orthorhombic TiCrRu5Ir [Amm2, #38], at 16 gigapascals by HSE06 hybrid DFT -> V/N 12.8 Å³/atom
rhombohedral ScBiSbInO6 [R3, #146] by r2SCAN meta-GGA -> V/N 14.9 Å³/atom
hexagonal Ca2Rh6GaSnGe2 [P-6m2, #187] by SevenNet-0 (machine-learned potential) -> V/N 18.3 Å³/atom
monoclinic Ga2Br4ICl [Cm, #8] by HSE06+D3 -> V/N 29.4 Å³/atom